DFT results

Compound  Space group  Theory  Remark  Result
Ti3Pb  Pm-3m  BLYP  -  mean atomic volume 19.6 Å³/atom
C16H4Br4N4  P-1  DFT-LDA  doubtful  hole effective mass (harmonic mean over directions) 1.114 m0
Al$_{4}$As$_{6}$Ga$_{3}$InN$_{2}$  Cm, #8  DFT (PBEsol)  -  formation energy -0.21 eV/atom
GeHfNbTi  P4mm, #99  HSE06 hybrid DFT  -  bulk elastic modulus 140 GPa